DFT results

| Compound | System | Theory | Remark | Result |
|---|---|---|---|---|
| gaseous WI3 | name: tungsten triiodide | ωB97M-V//ωB97X-D3(BJ) | not checked against measurements; a ground state's spin is unsure | AIE 7.84 eV |
| amorphous In-Ga-Zn-O (In:Ga:Zn = 3:1:1) | O atom (neighbours Ga at 1.89 Å (which has 4 O), Zn at 1.97 Å (3 O), Zn at 2.09 Å (5 O), In at 2.16 Å (5 O); 2.58 Å from the defect) at an O vacancy (charge +2; the missing O was bonded to 2 In and 2 Zn; nearest metals In at 2.2 Å, In at 2.3 Å, Zn at 2.4 Å, Zn at 2.8 Å and Zn at 3.0 Å), spectral broadening 1 eV, measured ZnO peak used as the energy calibration standard | LAK with a full core hole on r2SCAN geometries | not checked against measurements; a learned potential made the glass | X-ray absorption cross-section σ at O K-edge peak 1 of 2 1.24 Mb; O K-edge absorption cross section at the 2nd of 2 peaks 0.80 Mb |
| Hf0.5Zr0.5O2 in the tetragonal P42/nmc structure with Al replacing 6.25% of the cations, charge-balanced by vacancies on 1.56% of the O sites | -2% biaxial strain relative to the polar phase's (001) plane, lowest-energy orientation for this phase, one Hf15Zr15Al2O63 SQS cell | r2SCAN+rVV10 | - | effective coordination number around O 3.2; average bond distance of O to its bonded neighbors 2.102 Å |
| In-Ga-O in the amorphous phase (In:Ga at. ratio 1:1) | In atom (bonded to 6 O; 3.51 Å from the defect) at interstitial H (charge -1; as a hydroxyl; nearest metals Ga at 2.5 Å, In at 2.6 Å, In at 2.8 Å, In at 2.9 Å and In at 3.0 Å) | HSE06 on r2SCAN geometries | such values missed their lab check, which had only other elements; a learned potential made the glass; metals trap two of the electrons, and in HSE06 such forms are almost never as stable as charge +1; includes a lasting rearrangement of the glass | QCC C_Q for In-115 169 MHz |